Computed values

1. amorphous InGaZnO4 of low density (4.75 g/cm³), 12 O atoms (those within 4 Å of the defect) at an O vacancy (charge +2; the missing O was bonded to 3 In and 1 Ga; nearest metals In at 2.0 Å, Ga at 2.2 Å, In at 2.4 Å, In at 2.8 Å and Zn at 3.5 Å): r2SCAN (remark: not checked against measurements; a learned potential made the glass; without the cell's charged background, about 0.2 eV higher per unit of positive charge) mean initial-state chemical shift in O 1s binding energy with respect to the same sites in the defect-free host -0.02 eV
2. hexafluoroacetylacetone (enol) adsorbed on bare bixbyite Y2O3(111), coverage 0.52 per nm², reacted: split into C5HO2F6 (on Y) and H (on O), 1 O-H bond opened: r2SCAN+rVV10 (remark: not checked against measurements; other products may be lower) energy of reactive adsorption from the gas phase, negative for exothermic adsorption -3.97 eV
3. gaseous SiH2(OMe)2, name: dimethoxysilane: ωB97M-V without VV10//ωB97X-D3(BJ) net dipole moment 1.11 D
4. monoclinic HfO2 (P21/c), interstitial Mo, charge -3, spin 1/2, about C1 symmetry, nucleus: Hf with 7 O at 2.04 to 2.25 Å, 4.4 Å from the atom with the most spin: HSE06 (remark: hardly checked against measurements for such a metal; this charge is never the stable one; the orbital term is left out, and may be large; the isotropic part lacks core polarization) principal component of A(¹⁷⁷Hf) with the smallest absolute value 11.0 MHz, intermediate-magnitude principal value of the ¹⁷⁷Hf hyperfine tensor 11.3 MHz, ¹⁷⁷Hf principal hyperfine coupling constant (largest in magnitude) 13.1 MHz
5. SiO on the mixed aluminum/nickel-terminated NiAl (110) surface: rev-vdW-DF2 (remark: this method missed its lab check) chemisorption or physisorption energy (negative if bound) -2.24 eV, formation energy w.r.t. H2O(g) + SiH4(g) + H2(g) -0.93 eV
6. phosphorus-doped germanium (Fd-3m) with a substitutional dopant concentration of 8.1×10²⁰ cm⁻³ (1.85 at.%), non-SOC calculation, ordered array of neutral impurities, host at its undoped r2SCAN lattice constants, conduction band edge defined at L: LAK on r2SCAN geometries (remark: the same calculation in HSE06 missed its lab check; the Fermi level is uncertain; the sampled k-points may miss some valleys) Fermi energy measured from the top of the valence band 1.105 eV, optical band gap widening 0.348 eV
7. amorphous In-Ga-Zn-O (In:Ga:Zn = 2:3:1), O atom (bonded to 2 In and 2 Ga; 2.73 Å from the defect) at interstitial H (charge -1; as H on metal; nearest metals In at 1.8 Å, In at 2.1 Å, Ga at 2.9 Å, In at 3.0 Å and Ga at 3.4 Å): r2SCAN (remark: not checked against measurements; a learned potential made the glass; usually not the lowest form at this charge; without the cell's charged background, about 0.2 eV higher per unit of positive charge; with the core hole its sign may differ) O 1s XPS binding energy shift (initial-state approximation) referenced to the mean of all O sites in the defect-free film -0.52 eV, change in the atom's initial-state O 1s binding energy on introducing the defect -0.28 eV
8. hydroxylated (101) face of α-cristobalite SiO2 with 4.9 OH nm⁻² present as single silanols, band of the symmetric C-H stretch of CH3 bonded to O (2 modes per cell) at the reacting site after the step O-H* + SiPh(OMe)3 → O-SiPh(OMe)2* + MeOH, A_cell = 1.6 nm²: PBEsol (remark: the product may have lower forms) average interatomic distance in the bonds that stretch 1.103 Å
9. AlRh (Pm-3m, #221), Cl randomly substituted for Rh, 2.8 per 100 lattice sites, or 6% of the Rh sites, atoms at rest, averaged over directions: PBEsol + Kubo-Greenwood (remark: not checked against measurements; many defects may have changed form on relaxing) ρ_res 144 μΩ cm, residual electrical resistivity normalized by defect concentration 51 μΩ cm per % of sites
10. single gas-phase pair of neutral K and W atoms, collision treated classically, repulsive wall only, lowest state found, as a function of relative translational energy: scalar-relativistic CCSD(T) (remark: not checked against measurements; less sure, as one determinant describes the pair poorly) momentum-transfer cross section at 100 eV 4.32 Å², momentum-transfer cross section at 300 eV 2.65 Å², momentum-transfer cross section at 1000 eV 1.43 Å²
11. TiSi2 (#70), free-standing [010] nanowire (d = 0.44 nm), a < b < c setting, 9 atoms per wire unit cell, composition Ti3Si6: r2SCAN (remark: partly reconstructed from the ideal cut; magnetic here, unlike the bulk, perhaps spuriously) largest local magnetic moment on any atom 0.57 Bohr magnetons, minimum local magnetic moment (negative if antiparallel to the largest) -0.56 Bohr magnetons, net total of the atom-resolved magnetic moments (9-atom cell) 0.01 Bohr magnetons
12. amorphous InGaO_x (In/Ga = 3/1), In atom (neighbours O at 2.07, 2.16, 2.18, 2.31 and 2.37 Å; nearest metal In at 3.23 Å; 2.38 Å from the defect) at an O vacancy (charge +1; the missing O was bonded to 4 In; nearest metals In at 2.2 Å, In at 2.3 Å, In at 2.3 Å, In at 2.4 Å and In at 3.6 Å): HSE06 on r2SCAN geometries (remark: a learned potential made the glass; it may ionize in a larger cell; this form is never the stable one in HSE06) s contribution to the local spin moment in the PAW sphere 0.014 electrons, α minus β p-electron population in the atom's PAW sphere 0.008 electrons, local d spin magnetization in the PAW sphere 0.005 electrons
13. Si(100)-(2×1), with one H on each dimer atom versus amorphous SiO2 with 4.1 OH per nm², initial uptake of RuO4 with no inhibitor, precursor at 10 Pa: transition-state theory on optB88-vdW//r2SCAN+rVV10 (no better than guessing on published processes) (remark: r2SCAN+rVV10 missed its lab check on sticking probabilities; first steps on ideal surfaces, not a film's selectivity; one patch of a glass that a learned potential made; the limits are for a further step that takes 1 s or no time; the slab has a lower form; this approach missed its lab check on selectivity; uptake on H-terminated Si may be too high) decadic logarithm of the rate of uptake on H-terminated Si normalised to that on SiO2 (lower bound, 150 °C) 10.1, decadic logarithm of the rate of uptake on H-terminated Si normalised to that on SiO2 (lower bound, 250 °C) 9.0, decadic logarithm of the rate of uptake on H-terminated Si normalised to that on SiO2 (lower bound, 350 °C) 8.2, upper bound of log₁₀ of the uptake rate on hydrogen-terminated silicon relative to SiO2 at 150 °C 22.2, upper bound of log₁₀ of the uptake rate on hydrogen-terminated silicon relative to SiO2 at 250 °C 21.1, upper bound of log₁₀ of the uptake rate on hydrogen-terminated silicon relative to SiO2 at 350 °C 20.3
14. gaseous InH2(AsH3), name: (arsine)dihydridoindium: ωB97M-V//ωB97X-D3(BJ) In-centred 5p character of the orbital holding the additional electron in the structurally relaxed anion 49 %, In-centred 5s character of the orbital holding the additional electron in the structurally relaxed anion 28 %, H-centred 1s character of the orbital holding the additional electron in the structurally relaxed anion 20 %, rms radius of the anion orbital holding the extra electron after geometry relaxation 2.1 Å
15. F-43m 3C-SiC with 0.926% Sn occupancy of the C site (4.5×10²⁰ cm⁻³), periodically doped with neutral impurities, r2SCAN cell parameters from before doping, excluding SOC: TASK on r2SCAN geometries (remark: not checked against measurements) number of mobile carriers per dopant in the bands of the host 0.00
16. initially bare a-Al2O3 with 2.7 HF adsorbed per nm², removal of one surface atom as H2O(g), A = 1.11 nm² per surface cell: rev-vdW-DF2//r2SCAN+rVV10 (remark: not checked against measurements; a rebuilt layer, which a real surface needn't reach; an upper bound; one patch of a glass that a learned potential made) lowest removal energy found among the sites, with any ligands supplied by the surface 2.96 eV
17. gas-phase dissociation Rh(acac)(C4H6)⁻ → Rh(acac)⁻ + 1,3-C4H6, acac: acetylacetonato, ligand: butadiene: ωB97M-V//ωB97X-D3(BJ) (remark: not checked against measurements; a ground state's spin is unsure; spin-contaminated) E_diss at 0 K 2.62 eV
18. surface-bound Cl atom on Si-terminated TaSi2(10-12): optB88-vdW//rev-vdW-DF2 (remark: the same calculation in rev-vdW-DF2 missed its lab check on binding energies) Gibbs adsorption energy within the harmonic approximation at 200 °C and 10 Pa -2.55 eV, Gibbs adsorption energy within the harmonic approximation at 300 °C and 10 Pa -2.34 eV, Gibbs adsorption energy within the harmonic approximation at 400 °C and 10 Pa -2.14 eV
19. oxidation of the Ge–Ge bond in the germanium cluster model Ge(GeH3)(OH)2–GeH3 by peracetic acid in aqueous solution, extra explicit H2O: 3, etchant: 1 mol/L, reaction type: multistep oxidation: ωB97M-V/C-PCM//B3LYP-D4 (remark: this method missed its lab check; ωB97M-V's barriers for Ge and SiGe are far above those from measured etch rates) Gibbs free energy barrier at 25 °C (largest rise from the reactants or any preceding minimum) 121.8 kJ mol⁻¹, lg(k/s⁻¹) per bond from Eyring theory at 25 °C and c(etchant) = 1 mol/L -8.5
20. the reaction WO* → W* + O* on Si-terminated tetragonal WSi2(112): harmonic transition-state theory on rev-vdW-DF2 (remark: this method missed its lab check on barriers; the saddle has no imaginary mode on a rigid slab; a much lower path may exist) decadic logarithm of the forward rate coefficient in s⁻¹ at 200 °C -5.1, decadic logarithm of the forward rate coefficient in s⁻¹ at 300 °C -2.1, decadic logarithm of the forward rate coefficient in s⁻¹ at 400 °C 0.1
21. ordered Hf0.5Zr0.5O2 (#7), (Va_Hf + Va_O) complex, polar orthorhombic phase, Hf and Zr in alternate (001) planes, charge -1, spin 1/2, on the O site with 2 Hf and 1 Zr at a mean 2.11 Å, about C1 symmetry, nucleus: O with 2 Hf at 2.06 to 2.13 Å, 1 O at 2.22 Å and 1 Zr at 2.23 Å, 2.22 Å from the atom with the most spin: r2SCAN on HSE06 geometries (remark: this charge is never the stable one) eQV_zz/h at the ¹⁷O nucleus -4.22 MHz, Voronoi spin population of the atom 0.305 electrons
22. zinc blende AlN with Yb on 33.3% of the cation sites, stress-free, one quasi-random Al32Yb16N48 cell: HSE06 on r2SCAN+rVV10 geometries (remark: not checked against measurements) total energy difference with respect to the wurtzite phase 104.2 meV per formula unit
23. Mo substituting for Si at the coincidence interface of tetragonal MoSi2(110) with N-terminated WC-type TaN(0001), antisite coverage of 1 per 0.71 nm², lattice matching 4:9 (surface cells), θ = 0.1°, ε(TaN) = 2.8%, 2.5%: PBEsol (remark: the same calculation in r2SCAN missed its lab check; an idealized interface, with no sites tried inside the TaN; the fracture surfaces are metastable) work-of-separation change per antisite atom, Rice–Wang, TaN fracture surface (embrittling if negative) -0.71 eV
24. reaction Ru(C2H5)Cp(CO)2* + O* → Ru(C2H5)Cp(CO)* + CO2* on Ru(0001) precovered with 5.0 O per nm², lateral cell area: 1.59 nm²: harmonic transition-state theory on RPBE//rev-vdW-DF2 (remark: the barrier may be too low, as DFT didn't follow the whole path; DFT didn't follow the whole path; may be too fast, as any rise to the separated fragments isn't counted) log10 of the forward rate constant in s⁻¹ at 200 °C, per site at unit coverages -3.6, log10 of the forward rate constant in s⁻¹ at 300 °C, per site at unit coverages -0.8, log10 of the forward rate constant in s⁻¹ at 400 °C, per site at unit coverages 1.1
25. the gas-phase dissociative ionization e⁻ + HfOI → HfI⁺ + O + 2 e⁻: B2GP-PLYP-D3(BJ)//ωB97X-D3(BJ) (remark: not checked against measurements) minimum energy thermochemically required for the reaction at 0 K 14.58 eV
26. β-Si3N4, (H_i + O_i) complex, charge 0, spin 1/2, about C1 symmetry, nucleus: N with 3 Si at 1.74 Å, 2.53 Å from the atom with the most spin: HSE06 (remark: this charge is never the stable one) a_iso(¹⁴N) 2.80 MHz, ¹⁴N anisotropic hyperfine constant b (A∥ = a + 2b) 3.07 MHz, quadrupolar coupling constant CQ for nitrogen-14 -2.39 MHz, asymmetry parameter η 0.07, Voronoi spin population of the atom 0.050 electrons, atomic s spin population ρs (PAW sphere) 0.002 electrons
27. gas-phase reaction V(OiPr)4 → V(OH)(OiPr)3 + propene: ωB97M-V//PBE0-D3(BJ) (remark: not checked against measurements) ΔH(298 K) of reaction 72.5 kJ mol⁻¹, ΔG_rxn at 298 K and 1 bar 17 kJ mol⁻¹, ΔG_rxn at 500 K and 1 bar -24 kJ mol⁻¹, ΔG_rxn at 700 K and 1 bar -64 kJ mol⁻¹
28. aqueous-phase scission of the silicon–oxygen bond in Si(OH)2F-OSiH3 (a molecular model for SiO2) by H2SO4, 3 more waters included explicitly, 1 mol dm⁻³ etchant with its components already associated, proceeds associatively: r2SCAN-D4/SMD//B3LYP-D4 (remark: this method missed its lab check) Gibbs free energy barrier at 25 °C (largest rise from the reactants or any preceding minimum) 67.2 kJ mol⁻¹, log10 k (Eyring, per bond, k in s⁻¹, 25 °C, 1 M preassociated etchant) 1.0
29. CrB-type YSi (#63): RPBE (remark: not checked against measurements) ballistic conductance per unit area across the (001) plane 0.689 ×10¹⁵ S/m², ballistic conductance per unit area across the (100) plane 0.192 ×10¹⁵ S/m², ballistic conductance per unit area across the (010) plane 0.283 ×10¹⁵ S/m², ballistic conductance per unit area across the (110) plane 0.210 ×10¹⁵ S/m², ballistic conductance per unit area across the (101) plane 0.532 ×10¹⁵ S/m², ballistic conductance per unit area across the (011) plane 0.653 ×10¹⁵ S/m²
30. amorphous InZnO_x (In/Zn = 1/5), Zn atom (bonded to 4 O; 2.90 Å from the defect) at an O vacancy holding one H (charge +1; as H on metal; the missing O was bonded to 4 Zn; nearest metals Zn at 1.8 Å, Zn at 1.8 Å, Zn at 2.4 Å, Zn at 2.9 Å and Zn at 3.1 Å): HSE06 on r2SCAN geometries (remark: such values missed their lab check; a learned potential made the glass) ⁶⁷Zn NMR quadrupolar coupling parameter C_Q 16.6 MHz
31. perovskite BaTiO3 with 2 substitutional La_Ba and 1 V_Ba in 8 formula units, lowest-energy configuration found, zero stress, space group Cm, pseudocubic axes with a ≤ b ≤ c: LDA (remark: the same calculation in r2SCAN+rVV10 missed its lab check; functionals disagree on how polar it is; the cell is polar, so this may be a frozen ferroelectric's response) soft-mode frequency ωs in the a direction 41 1/cm, soft phonon frequency for polarization along b 41 1/cm, ω_soft (E ∥ c) 41 1/cm, proportion of the ionic dielectric response along a arising from the soft phonon 0.30, relative contribution of the soft mode to the lattice dielectric constant along b 0.46, Δε_soft/ε_ion along c 0.46
32. (211) twin boundary in rutile SnO2: HSE06 (remark: not checked against measurements) GBE (grain boundary energy) 0.995 J m-2